Simulation summary

We ran r2SCAN on HfTi$_3$Ni$_2$ (#63) and found that its magnitude of the Ni quadrupole coupling constant is 12.2 MHz and its frequency of the uppermost Ni NQR line is 6.64 MHz. We ran r2SCAN on bismuth orthoborate (#14) and found that its magnitude of the B quadrupole coupling constant is 3.04 MHz and its frequency of the uppermost B NQR line is 1.52 MHz. When Mg$_2$In$_2$Te$_5$ (#164) is calculated with r2SCAN+rVV10, the magnitude of the In quadrupole coupling constant is 167 MHz and the frequency of the uppermost In NQR line is 27.9 MHz. We ran r2SCAN on Al$_2$CrS$_4$ (#82) and found that its magnitude of the S quadrupole coupling constant is 10.9 MHz and its frequency of the uppermost S NQR line is 5.63 MHz. We ran r2SCAN on Ta5GeB2 (I4/mcm) and found that its magnitude of the B quadrupole coupling constant is 0.730 MHz and its frequency of the uppermost B NQR line is 0.367 MHz. When Cs$_2$BaInBr$_5$ (#36) is calculated with r2SCAN+rVV10, the magnitude of the In quadrupole coupling constant is 108 MHz and the frequency of the uppermost In NQR line is 18.0 MHz. We ran r2SCAN on Ta2Be (I4/mcm) and found that its magnitude of the Be quadrupole coupling constant is 0.244 MHz and its frequency of the uppermost Be NQR line is 0.122 MHz. When MgICl (#12) is calculated with r2SCAN+rVV10, the magnitude of the I quadrupole coupling constant is 63.1 MHz, the frequency of the uppermost I NQR line is 16.7 MHz, the EFG tensor eigenvalue V$_{zz}$ for Cl is -3.75 ×10²¹ V/m², the EFG asymmetry parameter η at the Cl site is 0.55, the magnitude of the Cl quadrupole coupling constant is 7.41 MHz and the frequency of the uppermost Cl NQR line is 3.89 MHz.